Relaxed structures from a DFT study of interstitial Cu at the Sb core of the 90° Shockley partial in GaSb (F-43m)

They can include metastable forms and reference structures, such as a clean host or a free molecule. Learned potentials proposed many of the starting structures, and made any amorphous part.

The defect in the dipole's cell (CuGa288Sb288, charge -1), relaxed in r2SCAN:
577
Lattice="21.2393 -21.3152 0.0118 23.7565 21.3152 -0.032 0 0 17.3492" pbc="T T T"
Sb 22.123 -18.213 0.027
Ga 24.595 -17.317 0.021
Sb 24.486 -14.662 0.014
Sb 16.979 -14.646 0.02
Ga 19.486 -13.755 0.022
Ga 26.95 -13.732 0.004
Sb 11.883 -11.102 0.022
Sb 19.445 -11.091 0.014
Sb 26.906 -11.095 -0.001
Ga 21.953 -10.209 0.009
Sb 21.98 -7.549 0.008
Ga 31.879 -6.761 0.005
Ga 24.486 -6.659 0.001
Ga 9.305 -6.622 0.02
Ga 16.982 -6.646 0.003
Sb 9.215 -3.958 0.025
Sb 17.101 -3.985 -0.004
Sb 24.598 -3.999 -0.001
Sb 39.17 -4.04 0.02
Ga 4.153 -3.105 0.025
Ga 19.651 -3.107 0
Sb 20.004 -0.459 -0.001
Sb 41.307 -0.462 0.027
Sb 38.355 3.041 0.006
Sb 22.844 3.104 -0.009
Sb 15.517 3.237 -0.001
Ga 25.368 4.009 -0.017
Ga 40.843 4.004 0.005
Ga 17.993 4.061 -0.001
Sb 33.097 6.603 -0.001
Sb 18.065 6.693 0.001
Sb 25.497 6.667 -0.008
Ga 28.019 7.548 -0.01
Ga 35.639 7.515 -0.006
Ga 20.548 7.573 -0.007
Sb 20.572 10.219 -0.001
Sb 28.062 10.211 -0.005
Ga 15.607 11.06 0.013
Ga 23.059 11.113 -0.009
Ga 30.579 11.096 0.004
Sb 15.575 13.694 0.047
Sb 23.023 13.766 -0.006
Sb 30.557 13.766 -0.003
Ga 18.032 14.63 0.001
Ga 25.515 14.657 -0.008
Sb 25.415 17.312 -0.009
Ga 20.383 18.198 0.003
Ga 34.342 -3.277 0.086
Sb 3.791 -0.45 0.111
Ga 1.251 0.445 0.053
Ga 8.607 0.428 0.084
Ga 38.764 0.366 0.109
Ga 14.944 0.679 0.344
Sb 34.841 -0.734 0.402
Ga 12.659 0.666 1.345
Sb 13.227 -3.861 2.007
Sb 11.879 3.157 2.026
Sb 30.628 -11.097 2.14
Ga 13.174 -6.55 2.098
Ga 15.855 -3.045 2.144
Sb 31.043 -0.524 2.126
Ga 26.256 0.452 2.103
Sb 26.612 3.101 2.143
Sb 34.366 3.065 2.127
Ga 29.172 3.973 2.134
Ga 7.034 4.053 2.127
Ga 14.288 4.152 2.132
Ga 9.419 7.592 2.096
Sb 18.392 -18.206 2.196
Ga 20.876 -17.302 2.196
Sb 20.756 -14.647 2.186
Sb 28.193 -14.624 2.155
Ga 15.683 -13.783 2.19
Ga 23.246 -13.761 2.18
Sb 15.661 -11.098 2.177
Sb 23.199 -11.105 2.175
Ga 33.128 -10.277 2.156
Ga 10.627 -10.165 2.193
Ga 18.184 -10.203 2.186
Ga 25.687 -10.209 2.172
Sb 33.114 -7.654 2.157
Sb 25.705 -7.558 2.17
Sb 10.636 -7.467 2.184
Sb 18.212 -7.531 2.19
Ga 35.581 -6.767 2.243
Ga 20.739 -6.657 2.18
Ga 28.198 -6.683 2.157
Sb 35.578 -4.137 2.25
Sb 5.46 -3.969 2.203
Sb 20.859 -3.994 2.184
Sb 28.28 -4.028 2.159
Ga 30.778 -3.184 2.159
Ga 23.384 -3.095 2.167
Ga 37.991 -3.067 2.189
Ga 7.966 -3.022 2.237
Sb 37.425 -0.487 2.225
Sb 16.408 -0.43 2.243
Sb 23.706 -0.445 2.159
Ga 18.898 0.448 2.199
Ga 42.539 0.453 2.172
Sb 4.599 3.098 2.179
Sb 19.145 3.104 2.169
Ga 37.038 3.883 2.182
Ga 21.639 4.005 2.165
Sb 29.289 6.645 2.155
Sb 36.915 6.582 2.159
Sb 21.76 6.661 2.162
Sb 14.353 6.762 2.165
Ga 31.834 7.506 2.176
Ga 16.846 7.572 2.169
Ga 24.258 7.565 2.16
Sb 16.852 10.204 2.178
Sb 24.303 10.223 2.163
Sb 31.869 10.201 2.171
Ga 19.327 11.104 2.165
Ga 26.807 11.118 2.162
Sb 19.286 13.749 2.165
Sb 26.787 13.78 2.164
Ga 21.763 14.644 2.162
Ga 29.296 14.682 2.169
Sb 21.655 17.291 2.157
Ga 24.124 18.193 2.156
Sb 23.801 20.851 2.17
Ga 33.52 0.384 2.327
Ga 5.097 0.455 2.263
Sb 7.687 -0.358 2.423
Sb 12.669 -0.38 3.874
Ga 12.079 -2.974 4.23
Ga 38.911 0.418 4.202
Ga 10.674 4.11 4.226
Sb 10.659 6.738 4.25
Sb 24.486 -14.658 4.349
Ga 26.962 -13.768 4.339
Sb 19.453 -11.096 4.348
Sb 26.909 -11.121 4.336
Ga 14.401 -10.157 4.335
Ga 21.959 -10.213 4.344
Ga 29.391 -10.249 4.316
Sb 21.986 -7.555 4.342
Sb 29.381 -7.617 4.325
Sb 14.41 -7.464 4.308
Ga 31.881 -6.835 4.323
Ga 24.487 -6.658 4.337
Sb 31.875 -4.215 4.318
Sb 24.599 -4.002 4.332
Sb 39.217 -4.037 4.331
Ga 19.613 -3.085 4.349
Ga 27.103 -3.113 4.328
Sb 27.372 -0.458 4.311
Ga 29.869 0.42 4.269
Cu 33.967 1.719 4.346
Sb 15.435 3.102 4.275
Sb 22.858 3.107 4.331
Sb 30.395 3.055 4.324
Sb 38.376 3.059 4.347
Sb 8.209 3.227 4.33
Ga 17.921 3.988 4.331
Ga 25.383 4.01 4.317
Ga 32.977 3.985 4.277
Ga 40.865 4.008 4.329
Sb 18.035 6.642 4.333
Sb 25.51 6.673 4.323
Ga 20.522 7.541 4.329
Ga 35.674 7.514 4.337
Ga 13.131 7.606 4.332
Ga 28.032 7.567 4.319
Sb 13.123 10.229 4.334
Sb 20.557 10.194 4.328
Sb 28.085 10.238 4.325
Ga 23.044 11.098 4.332
Ga 30.609 11.144 4.332
Sb 23.011 13.752 4.332
Sb 30.621 13.832 4.33
Ga 18.056 14.635 4.337
Ga 25.501 14.643 4.331
Sb 25.39 17.298 4.329
Ga 20.433 18.196 4.336
Sb 22.131 -18.208 4.365
Ga 24.606 -17.309 4.361
Sb 16.992 -14.648 4.355
Ga 19.496 -13.756 4.354
Sb 11.886 -11.102 4.358
Ga 16.957 -6.607 4.357
Ga 9.388 -6.5 4.361
Sb 17.041 -3.935 4.366
Sb 9.415 -3.79 4.365
Ga 34.316 -3.328 4.422
Ga 4.118 -3.117 4.36
Sb 3.772 -0.458 4.364
Sb 41.426 -0.464 4.37
Sb 19.971 -0.438 4.425
Ga 15.153 0.43 4.392
Ga 1.262 0.453 4.35
Ga 22.515 0.456 4.361
Sb 33.113 6.637 4.388
Ga 15.619 11.06 4.35
Sb 15.603 13.689 4.373
Ga 8.797 0.661 4.697
Sb 33.843 -0.725 5.094
Ga 11.077 0.653 5.7
Sb 31.164 -0.649 6.302
Sb 37.805 -0.482 6.427
Sb 11.822 3.143 6.373
Ga 9.432 7.579 6.439
Sb 18.385 -18.206 6.542
Ga 20.873 -17.307 6.539
Sb 20.753 -14.649 6.528
Sb 28.193 -14.612 6.523
Ga 23.245 -13.766 6.522
Ga 15.717 -13.747 6.518
Sb 15.678 -11.075 6.501
Sb 23.195 -11.109 6.516
Sb 30.636 -11.099 6.482
Ga 10.625 -10.168 6.527
Ga 18.198 -10.198 6.514
Ga 25.683 -10.217 6.503
Ga 33.123 -10.24 6.512
Sb 25.697 -7.568 6.506
Sb 33.117 -7.613 6.516
Sb 10.633 -7.472 6.527
Sb 18.227 -7.535 6.507
Ga 35.602 -6.769 6.548
Ga 20.75 -6.658 6.508
Ga 28.191 -6.707 6.497
Ga 13.169 -6.553 6.497
Sb 28.256 -4.064 6.5
Sb 5.432 -4.004 6.518
Sb 20.869 -4 6.502
Sb 13.214 -3.862 6.486
Ga 30.743 -3.247 6.473
Ga 7.925 -3.051 6.514
Ga 23.394 -3.101 6.502
Ga 38.001 -3.144 6.499
Sb 23.729 -0.452 6.513
Ga 26.232 0.476 6.49
Ga 42.62 0.467 6.517
Sb 4.599 3.112 6.521
Sb 19.12 3.094 6.505
Sb 26.606 3.119 6.492
Ga 14.306 4.009 6.461
Ga 21.629 3.993 6.496
Ga 29.158 4.007 6.486
Ga 37.096 3.98 6.507
Ga 7.044 4.067 6.526
Sb 36.963 6.649 6.513
Sb 14.332 6.658 6.479
Sb 21.753 6.654 6.498
Sb 29.274 6.669 6.495
Ga 16.817 7.535 6.5
Ga 31.809 7.543 6.538
Ga 24.256 7.55 6.494
Sb 16.843 10.177 6.513
Sb 24.298 10.209 6.498
Sb 31.86 10.225 6.507
Ga 19.324 11.075 6.496
Ga 26.803 11.098 6.497
Sb 19.297 13.721 6.492
Sb 26.775 13.759 6.497
Ga 21.769 14.64 6.507
Ga 29.28 14.653 6.494
Sb 21.672 17.292 6.506
Ga 24.142 18.202 6.509
Sb 23.894 20.87 6.533
Sb 35.586 -4.132 6.582
Ga 15.806 -3.004 6.558
Sb 7.344 -0.435 6.62
Ga 4.865 0.45 6.574
Ga 18.665 0.454 6.585
Sb 34.587 2.982 6.599
Sb 16.064 -0.344 6.742
Ga 35.369 0.414 6.942
Sb 11.075 -0.411 8.207
Ga 30.069 0.432 8.546
Sb 14.443 -7.518 8.644
Ga 11.711 -3.004 8.557
Sb 27.497 -0.459 8.6
Ga 38.921 0.409 8.617
Sb 30.445 3.073 8.62
Ga 10.688 4.089 8.56
Sb 10.65 6.715 8.606
Ga 13.134 7.561 8.643
Sb 13.127 10.188 8.649
Sb 22.135 -18.208 8.712
Ga 24.606 -17.308 8.702
Sb 24.497 -14.651 8.691
Sb 16.981 -14.642 8.697
Ga 19.489 -13.753 8.697
Ga 26.961 -13.717 8.68
Sb 11.881 -11.1 8.698
Sb 19.446 -11.09 8.69
Sb 26.924 -11.076 8.674
Ga 14.406 -10.197 8.673
Ga 21.954 -10.208 8.684
Ga 29.415 -10.206 8.651
Sb 29.43 -7.562 8.664
Sb 21.98 -7.548 8.683
Ga 24.486 -6.658 8.676
Ga 31.923 -6.699 8.68
Ga 9.303 -6.62 8.696
Ga 16.98 -6.646 8.678
Sb 31.972 -4.05 8.673
Sb 39.217 -4.095 8.656
Sb 9.214 -3.956 8.7
Sb 17.099 -3.985 8.671
Sb 24.599 -3.998 8.675
Ga 4.156 -3.107 8.709
Ga 19.648 -3.106 8.676
Ga 27.108 -3.102 8.662
Sb 20.003 -0.458 8.677
Sb 41.42 -0.464 8.674
Ga 22.515 0.46 8.662
Sb 38.365 3.048 8.69
Sb 8.271 3.107 8.664
Sb 22.848 3.107 8.669
Sb 15.516 3.236 8.672
Ga 33.045 3.88 8.68
Ga 25.374 4.011 8.666
Ga 40.858 4.011 8.683
Ga 17.992 4.062 8.671
Sb 33.103 6.582 8.668
Sb 18.064 6.695 8.671
Sb 25.496 6.668 8.669
Ga 28.019 7.546 8.673
Ga 35.633 7.519 8.668
Ga 20.547 7.575 8.668
Sb 20.57 10.221 8.672
Sb 28.061 10.21 8.671
Ga 15.61 11.055 8.679
Ga 23.06 11.11 8.67
Ga 30.578 11.098 8.68
Sb 15.587 13.69 8.709
Sb 23.026 13.762 8.675
Sb 30.555 13.767 8.671
Ga 18.06 14.584 8.659
Ga 25.518 14.654 8.673
Sb 25.418 17.309 8.676
Ga 20.415 18.185 8.671
Ga 34.481 -3.274 8.815
Sb 3.818 -0.449 8.809
Ga 8.604 0.428 8.762
Ga 1.294 0.454 8.767
Ga 14.944 0.678 9.018
Sb 35.041 -0.712 9.346
Ga 12.659 0.665 10.018
Sb 13.227 -3.861 10.681
Sb 37.631 -0.661 10.667
Sb 11.879 3.156 10.7
Sb 28.194 -14.623 10.831
Sb 23.202 -11.102 10.848
Sb 30.628 -11.1 10.815
Ga 33.126 -10.285 10.827
Ga 25.691 -10.203 10.846
Sb 33.114 -7.662 10.83
Sb 25.714 -7.552 10.841
Ga 28.208 -6.671 10.829
Ga 13.173 -6.549 10.773
Sb 28.301 -4.015 10.827
Ga 30.798 -3.151 10.842
Ga 23.381 -3.094 10.84
Ga 15.854 -3.044 10.819
Sb 31.081 -0.492 10.775
Sb 23.712 -0.444 10.833
Ga 26.261 0.456 10.783
Sb 19.144 3.107 10.843
Sb 26.628 3.102 10.821
Ga 36.94 3.851 10.835
Ga 21.638 4.008 10.84
Ga 29.202 3.961 10.831
Ga 7.037 4.053 10.804
Ga 14.288 4.151 10.805
Sb 29.294 6.636 10.829
Sb 36.888 6.563 10.832
Sb 21.758 6.665 10.839
Sb 14.353 6.76 10.837
Ga 9.42 7.59 10.771
Ga 16.846 7.569 10.84
Ga 24.258 7.564 10.839
Sb 16.853 10.2 10.849
Sb 24.302 10.222 10.842
Sb 31.87 10.194 10.839
Ga 19.328 11.098 10.844
Ga 26.807 11.115 10.84
Sb 19.287 13.743 10.85
Sb 26.788 13.777 10.844
Ga 21.762 14.64 10.843
Ga 29.296 14.679 10.847
Sb 21.653 17.29 10.844
Ga 24.123 18.194 10.84
Sb 18.395 -18.199 10.876
Ga 20.883 -17.297 10.876
Sb 20.756 -14.644 10.862
Ga 15.661 -13.799 10.862
Ga 23.249 -13.758 10.855
Sb 15.652 -11.109 10.851
Ga 10.623 -10.163 10.868
Ga 18.176 -10.21 10.86
Sb 10.635 -7.466 10.858
Sb 18.208 -7.536 10.864
Ga 35.597 -6.835 10.925
Ga 20.735 -6.659 10.853
Sb 5.462 -3.972 10.884
Sb 20.856 -3.995 10.858
Ga 38.019 -3.276 10.851
Ga 7.968 -3.023 10.916
Sb 16.409 -0.429 10.918
Ga 18.898 0.451 10.876
Ga 42.527 0.463 10.867
Sb 34.283 3.001 10.897
Sb 4.604 3.097 10.859
Ga 31.842 7.497 10.853
Sb 23.793 20.853 10.864
Sb 35.579 -4.215 10.995
Ga 5.11 0.456 10.957
Sb 7.696 -0.359 11.107
Ga 33.55 0.428 11.169
Sb 12.67 -0.379 12.549
Ga 12.08 -2.974 12.905
Ga 10.676 4.106 12.9
Sb 10.659 6.734 12.923
Sb 22.133 -18.209 13.043
Ga 24.607 -17.309 13.038
Sb 16.971 -14.658 13.027
Sb 24.484 -14.659 13.024
Ga 19.482 -13.766 13.027
Ga 26.961 -13.77 13.014
Sb 11.883 -11.109 13.028
Sb 19.446 -11.104 13.021
Sb 26.906 -11.124 13.01
Ga 29.387 -10.253 12.99
Ga 14.395 -10.16 13.008
Ga 21.954 -10.218 13.016
Sb 21.984 -7.559 13.013
Sb 29.378 -7.621 12.997
Sb 14.409 -7.466 12.981
Ga 31.877 -6.844 12.996
Ga 24.486 -6.659 13.007
Ga 16.955 -6.608 13.031
Ga 9.39 -6.502 13.037
Sb 31.879 -4.228 12.985
Sb 24.6 -4.003 13
Sb 17.041 -3.935 13.04
Sb 9.417 -3.793 13.041
Ga 4.116 -3.118 13.039
Ga 19.613 -3.084 13.023
Ga 27.103 -3.108 12.99
Sb 3.76 -0.459 13.047
Sb 27.395 -0.457 12.98
Sb 41.238 -0.466 12.972
Ga 29.907 0.406 12.957
Ga 38.66 0.433 12.977
Ga 1.243 0.45 13.044
Ga 22.522 0.456 13.036
Sb 30.433 3.042 13.016
Sb 15.435 3.103 12.95
Sb 22.859 3.106 13.003
Sb 38.315 3.085 13.001
Sb 8.212 3.224 13.006
Ga 17.919 3.99 13.005
Ga 25.386 4.006 12.991
Ga 40.839 3.995 12.999
Sb 18.033 6.644 13.009
Sb 25.513 6.67 12.998
Ga 20.52 7.544 13.008
Ga 35.631 7.506 13.007
Ga 13.13 7.6 13.005
Ga 28.037 7.56 12.993
Sb 13.12 10.22 13.006
Sb 20.554 10.197 13.011
Sb 28.088 10.232 12.999
Ga 15.621 11.032 13.031
Ga 23.042 11.098 13.01
Ga 30.612 11.138 13.002
Sb 23.006 13.753 13.014
Sb 30.624 13.827 13.004
Ga 18.048 14.609 13.03
Ga 25.497 14.643 13.008
Sb 25.387 17.298 13.011
Ga 20.402 18.197 13.01
Sb 39.202 -4.062 13.064
Ga 34.305 -3.299 13.137
Sb 19.976 -0.437 13.099
Ga 15.153 0.431 13.067
Ga 33.046 3.905 13.072
Sb 33.09 6.597 13.051
Sb 15.602 13.653 13.067
Ga 8.806 0.661 13.377
Sb 33.809 -0.704 13.558
Ga 11.084 0.654 14.378
Sb 31.215 -0.676 14.979
Sb 11.825 3.144 15.049
Ga 30.728 -3.265 15.13
Ga 14.308 4.011 15.137
Ga 29.158 3.999 15.143
Ga 9.429 7.571 15.112
Sb 18.361 -18.211 15.207
Ga 20.858 -17.315 15.206
Sb 20.74 -14.657 15.2
Sb 28.19 -14.617 15.197
Ga 23.236 -13.773 15.195
Ga 15.709 -13.746 15.195
Sb 15.676 -11.075 15.173
Sb 23.187 -11.115 15.189
Sb 30.629 -11.11 15.155
Ga 33.116 -10.255 15.184
Ga 10.626 -10.171 15.198
Ga 18.197 -10.198 15.188
Ga 25.676 -10.223 15.176
Sb 25.691 -7.573 15.177
Sb 33.102 -7.634 15.19
Sb 10.636 -7.475 15.201
Sb 18.228 -7.536 15.18
Ga 35.587 -6.795 15.229
Ga 20.751 -6.659 15.181
Ga 28.183 -6.711 15.167
Ga 13.17 -6.554 15.171
Sb 28.241 -4.066 15.164
Sb 5.435 -4.007 15.192
Sb 20.872 -4.001 15.175
Sb 13.216 -3.863 15.161
Ga 7.928 -3.052 15.188
Ga 23.398 -3.101 15.172
Ga 37.931 -3.134 15.207
Ga 15.808 -3.004 15.233
Sb 23.741 -0.453 15.186
Sb 37.626 -0.474 15.207
Ga 4.869 0.448 15.245
Ga 42.457 0.442 15.177
Ga 26.25 0.468 15.162
Sb 4.6 3.11 15.195
Sb 19.118 3.095 15.178
Sb 26.607 3.114 15.166
Sb 34.509 3.076 15.225
Ga 21.628 3.992 15.168
Ga 37.044 3.986 15.206
Ga 7.045 4.064 15.2
Sb 14.332 6.659 15.155
Sb 21.753 6.653 15.173
Sb 29.279 6.664 15.17
Sb 36.955 6.654 15.174
Ga 16.818 7.531 15.18
Ga 24.257 7.549 15.167
Ga 31.816 7.545 15.191
Sb 16.843 10.171 15.2
Sb 24.299 10.208 15.172
Sb 31.86 10.225 15.181
Ga 19.319 11.081 15.182
Ga 26.804 11.097 15.168
Sb 19.284 13.729 15.194
Sb 26.776 13.757 15.171
Ga 29.282 14.649 15.166
Ga 21.754 14.652 15.181
Sb 21.65 17.308 15.186
Ga 24.122 18.207 15.18
Sb 23.784 20.867 15.18
Sb 35.542 -4.174 15.272
Sb 7.347 -0.437 15.293
Ga 18.666 0.454 15.258
Sb 16.065 -0.344 15.416
Ga 35.124 0.486 15.469
Sb 11.078 -0.412 16.883
Ga 11.713 -3.005 17.231
Ga 30.093 0.416 17.208
Ga 10.688 4.089 17.236
Ga 14.408 -10.196 17.347
Ga 29.394 -10.235 17.323
Sb 29.393 -7.6 17.337
Sb 14.444 -7.517 17.318
Sb 31.886 -4.135 17.332
Ga 27.108 -3.105 17.336
Sb 27.511 -0.463 17.28
Ga 22.517 0.456 17.332
Sb 8.273 3.106 17.338
Sb 30.426 3.068 17.295
Ga 33.003 3.91 17.292
Sb 10.65 6.716 17.281
Ga 13.133 7.563 17.319
Sb 13.124 10.19 17.326
